Calculated properties

When the gas-phase ion-pair formation e⁻ + Ni(CO)2(thf) → Ni(CO)2⁻ + THF⁺ + e⁻ (thf: tetrahydrofuran) is calculated with B2GP-PLYP-D3(BJ)//ωB97X-D3(BJ) (remark: not checked against measurements; the double hybrid and the other functionals disagree; spin-contaminated), the thermodynamic threshold (T = 0 K) is 11.75 eV.
We ran B2GP-PLYP-D3(BJ)//ωB97X-D3(BJ) on the gas-phase dissociative ionization e⁻ + Hf(NCO) → Hf⁺ + NCO + 2 e⁻ (remark: not checked against measurements; an atom's spin-orbit lowering may be too small) and found that its thermodynamic threshold (T = 0 K) is 11.91 eV.
We ran PBE0-D3(BJ)//ωB97X-D3(BJ) on the gas-phase ion-pair formation e⁻ + Ru(C4H6)(CO) → Ru(CO)⁻ + 1,3-C4H6⁺ + e⁻ (ligand: butadiene) (remark: not checked against measurements) and found that its thermodynamic threshold (T = 0 K) is 10.23 eV.
We ran ωB97M-V//ωB97X-D3(BJ) on the gas-phase ion-pair formation e⁻ + SiMe2(OiPr) → SiMe2⁻ + OiPr⁺ (rearranged) + e⁻ (remark: not checked against measurements) and found that its thermodynamic threshold (T = 0 K) is 8.92 eV.